monoclinic Sn4CuAu3 [C2/m], (100) facet, 16.1-Å-thick slab by GGA-PBEsol → nearest-neighbor distance averaged over all atoms 2.667 Å, slab thickness between the outermost nuclei 15.61 Å, shortest nearest-neighbor distance 2.529 Å
rock-salt PbTe, Bi(Pb), 1/16 substitution by GGA-PBE (remark: doubtful) → energy of substitution 0.76 eV
tetragonal LiBr [I4/mmm], neutral Vac(Li), +2% biaxial strain in the (001) plane, 32-atom supercell by GGA-PBE → average outward displacement of the defect's nearest neighbors 0.097 Å, greatest distance moved by any host atom 0.111 Å
orthorhombic B4AlSb3As2 [Imm2] by GGA-PBE → theoretical bandgap 0.00 eV
monoclinic Bi2Sb2SeTe5 [P2/m], sheet, 2-layer-thick film by DFT-LDA → theoretical minimum vertical band gap 0.477 eV
tausonite (TiSrO3), Mg(Sr), 1/7 substitution by GGA-PBE (remark: doubtful: it includes the strain energy of another functional's geometry) → energy of substitution 3.40 eV
tetragonal ordered Cd0.5Hg0.5Te [P-4m2] by PET-MAD-S 1.6 (machine-learned potential) → bulk modulus B0 38 GPa
tetragonal ZnCu2GeTe4 [I-4], neutral Ar(i), in-plane strain: +0.8% biaxial, plane: (001), cell size: 40 atoms, μi = μi(pure element) by r²SCAN (remark: doubtful: it includes the strain energy of another functional's geometry) → ΔEf 3.42 eV
hexagonal WSiC2 [P63mc] by GGA-PBEsol → DOS within ~0.4 eV of EF 0.389 states/eV per atom
stishovite (SiO2) [P42/mnm], (001) facet, 6.7-Å-thick slab by r²SCAN → nearest-neighbor distance averaged over all atoms 1.698 Å, slab thickness between the outermost nuclei 5.572 Å, shortest nearest-neighbor distance 1.650 Å
rhombohedral TiZnSb2 [R3m], sheet, 3-layer-thick film by PET-OMat-S+D3(BJ) (machine-learned potential) → cleaving energy 0.64 J m⁻²
monoclinic ordered Hf0.5Zr0.5S2 [C2/m], sheet, number of layers: 1 by PBE0@PBE → electron affinity 4.55 eV
β-Ge3N4 [P63/m], (0001) facet, 4.7-Å-thick slab by PBE+D3 → electron affinity 5.75 eV
hexagonal AgCo [P-6m2] by DFT-LDA → net spin moment 0.91 μ_B/atom
YF3 [Pm-3m], Hf substituting for Y, 1 in 8 by vdW-DF2 (remark: doubtful: it includes the strain energy of another functional's geometry) → energy of substitution 3.91 eV
Cu, (110) facet, 7.5-Å-thick slab by GGA-PBE → work function φ 4.24 eV [expt.: work function = 4.5 eV (single crystal, (110) face, angle-resolved photoemission)]
orthorhombic ordered W0.5Mo0.5Te2 [Pmn21] by PBE+D3(BJ) → lattice parameter a 3.485 Å, lattice parameter b 6.297 Å, length of lattice vector c 13.38 Å, calculated density 8.937 g/cm^3, nearest-neighbor distance averaged over all atoms 2.737 Å, average spacing between neighboring layers 6.691 Å
rhombohedral ordered Ga0.5Al0.5 [R-3m], Sn(Al), 1/16 substitution by DFT-LDA (remark: doubtful: it includes the strain energy of another functional's geometry) → energy of substitution 0.61 eV
Nb2Cr2CN [P4mm], (110) surface, 6.4 Å film by r²SCAN → nearest-neighbor distance averaged over all atoms 2.036 Å, slab thickness between the outermost nuclei 4.703 Å, shortest nearest-neighbor distance 1.969 Å
tetragonal ordered Ba0.5Sr0.5O [P4/mmm], (110) facet, 8.2-Å-thick slab by PBE+rVV10L → theoretical minimum vertical band gap 1.743 eV
monoclinic ordered Si0.5Ge2.5N4 [Pm], neutral Si(Ge) (site 1 of 5), 28-atom supercell by DFT-LDA → theoretical widest band gap in the vicinity of the Fermi level 2.565 eV, theoretical E_LUMO − E_HOMO 2.565 eV
tetragonal LaSi2NbO8 [I-4m2], (100) facet, 6.9-Å-thick slab by GGA-PBEsol → ionization energy 7.21 eV
cubic ordered Sn0.125Si0.875 [P-43m], P(Si) (next to 4 Si), 1/28 substitution by GGA-PBEsol → energy of substitution 0.29 eV
monoclinic ordered Ta0.25Nb0.75P [C2] by PET-MAD-S 1.6+D3(BJ) (machine-learned potential) → ΔHf -1.13 eV atom⁻¹
rhombohedral C3Si2 [R3m], neutral Vac(Si) (site 1 of 4), 40-atom supercell by GGA-PBEsol → average outward displacement of the defect's nearest neighbors 0.118 Å, greatest distance moved by any host atom 0.119 Å
triclinic HfGeSi2N4O2 [P1] by LAK → theoretical bandgap 4.24 eV
orthorhombic GaTl3Au2 [Fmm2] by PET-OMAD-S (machine-learned potential) → ΔHf 0.01 eV atom⁻¹
TiPt3 [Cmmm], neutral Pt vacancy (site 1 of 2), under -0.5% of biaxial strain in the (110) plane, 32-atom cell, Pt-rich by GGA-PBEsol → ΔEf 2.10 eV
VSiC2 [R3m], (11-20) surface, 7.7 Å film by DFT-LDA → DOS within ~0.2 eV of EF 0.414 states/eV per atom
CdZnSe2 [R3m], (11-20) surface, 8.4 Å film by HSE06@PBE → ionization energy 6.35 eV
Sr2CuO3 [Immm], (010) surface, 7.8 Å film by GGA-PBE (remark: doubtful: it includes the strain energy of another functional's geometry) → γ_surf 0.88 J m⁻²
tetragonal GaIn2As3 [I-4m2], (100) facet, 8.4-Å-thick slab by GGA-PBEsol → γ_surf 0.58 J m⁻²